Ca2PF (P-3m1) by PBEsol → volume per atom 21.8 A^3/atom
In2PAs (P-4m2), ε_biax = -1% in the (100) plane by PET-OMat-S (machine-learned potential) (remark: without LO-TO splitting) → ω_max(Γ) 287 cm⁻¹
cubic MoBaO3 by SevenNet-0 (machine-learned potential) → volume per atom 14.3 A^3/atom
ZrHfS3Se (P3m1), +2% [0001] uniaxial strain by PBE+D3(BJ) → volume per atom 22.7 A^3/atom
B3 aluminum antimonide by GW (G0W0 from PBE) → calculated smallest valence-to-conduction band gap at the same k-point 2.070 eV [expt.: smallest direct gap 2.3 eV (zincblende, 0 K, at zone centre)]
InScO3 (R32) by PBE → formation enthalpy -2.51 eV atom⁻¹
NiPdSi2 (P2_1/m), ε_biax = +0.75% in the (001) plane by PW91 → volume per atom 13.9 A^3/atom
NbWS4 (Cm) by rev-vdW-DF2 → DOS within ~0.2 eV of EF 0.483 states/eV per atom
TiZrHf2O8 (P-42m), -0.8% [100] uniaxial strain by PBE → c-axis lattice parameter 5.103 Å, density 7.917 g cm⁻³, average nearest-neighbor distance ⟨dNN⟩ 1.998 Å, shortest Zr nearest-neighbour distance 2.124 Å, distance from Zr to its farthest first-shell neighbor 2.322 Å, average transverse strain 0.233 %
Zn4HfLa2Ca (R-3m), +2% [0001] uniaxial strain by PBEsol → cell parameter a 5.004 Å, c-axis lattice parameter 25.28 Å, density 6.888 g cm⁻³, average nearest-neighbor distance ⟨dNN⟩ 2.988 Å, shortest Ca nearest-neighbour distance 3.177 Å, distance from Ca to its farthest first-shell neighbor 3.569 Å
ZrGeSi2O8 (C2) by SevenNet-0 (machine-learned potential) → GH 19.36 GPa, E_VRH 32.34 GPa, Poisson's ratio (Voigt–Reuss–Hill average) -0.165, speed of sound (longitudinal, polycrystalline) 3.614 km/s, transverse elastic wave velocity in the polycrystal 2.730 km/s, Debye temperature derived from elastic moduli 329.4 K
SnNbBa2O6 (P4/mmm), ε_biax = -0.75% in the (001) plane by revPBE (remark: doubtful) → DOS within ~0.2 eV of EF 0.135 states/eV per atom
PbBi (C2/m) by PBE → formation enthalpy 0.09 eV atom⁻¹
tantalum pentoxide (Cmmm), ε_biax = -0.8% in the (001) plane by LDA → cell parameter a 3.791 Å, lattice parameter b 12.85 Å, c-axis lattice parameter 3.852 Å, density 7.823 g cm⁻³, average nearest-neighbor distance ⟨dNN⟩ 1.917 Å, shortest O nearest-neighbour distance 1.881 Å [expt.: unstrained Ta2O5 (phase not stated): density 8.2 g/cm³ (given as specific gravity)]
Cd7S3Se2Te2 (Imm2), +1% biaxial strain in the (010) plane by PBE → distance from S to its farthest first-shell neighbor 2.635 Å, lattice strain perpendicular to the (010) planes -0.884 %
NbTa3C4 (Pmmm) by PBE → cell parameter a 3.171 Å, lattice parameter b 4.463 Å, c-axis lattice parameter 6.341 Å, density 12.65 g cm⁻³, average nearest-neighbor distance ⟨dNN⟩ 2.232 Å, shortest Ta nearest-neighbour distance 2.232 Å
SnCd3Pt3Sb (Pmm2) by r2SCAN → calculated band-gap energy 0.00 eV
Mg2PCl (R3m) by PBE+D3(BJ) → elastic stiffness c33 32.89 GPa, elastic stiffness c44 10.45 GPa, Poisson's ratio (Voigt–Reuss–Hill average) 0.357, speed of sound (longitudinal, polycrystalline) 5.025 km/s, transverse elastic wave velocity in the polycrystal 2.372 km/s, Debye temperature derived from elastic moduli 271.9 K
NaInSe (P4/mmm) by LDA → formation enthalpy -0.42 eV atom⁻¹
Ga2InSbN4 (P-42m) by PBE → DOS within ~0.2 eV of EF 0.175 states/eV per atom
FeBa2I6 (Fm-3m) by LDA → volume per atom 32.4 A^3/atom
Ru3CoSi8 (Cmmm) by PBE → density 5.661 g cm⁻³, average nearest-neighbor distance ⟨dNN⟩ 2.378 Å, cell parameter a 8.070 Å, lattice parameter b 12.35 Å, c-axis lattice parameter 3.456 Å, mean bond length between the Ru site and its 8 nearest neighbours 2.471 Å
SnGeSi4O12 (C2) by rigid-ion Morse (force field) → volume per atom 14.1 A^3/atom
NiFe4Li3O8 (C2/m) by PBE+U → calculated gap between occupied and unoccupied bands at the sampled k-points (may overestimate the band gap, reported as 0 below 0.1 eV) 1.89 eV
Sn2Cd2S3Te (Pmmm), pressurized to 2 GPa by PBE → DOS within ~0.2 eV of EF 0.199 states/eV per atom
TaSiC2 (Pm), -0.75% [001] uniaxial strain by PBE → DOS within ~0.4 eV of EF 0.350 states/eV per atom, strain energy 0.422 meV per atom, uniaxial stress (+ tensile, − compressive) -1.570 GPa
wurtzite CdS (P63mc), -2.4% uniaxial strain along [0001] by Stillinger-Weber (force field) → strain energy 5.040 meV per atom, uniaxial stress (+ tensile, − compressive) -2.706 GPa
SbTe4 (P4/mcc) by PBE → volume per atom 33.9 A^3/atom
Ba2La2Mn4O11 (Cmmm) by PBE+U → net spin moment 0.84 μB per atom
Sn2HfGeO8 (Pmmm), ε_biax = +1.6% in the (100) plane by r2SCAN → volume per atom 11.8 A^3/atom
cadmium pyroniobate (Fd-3m) by PBE → calculated band-gap energy 2.08 eV
MnZrO3 (R-3) by AM05 (remark: doubtful) → hole conductivity effective mass (directional harmonic mean) 3.463 m0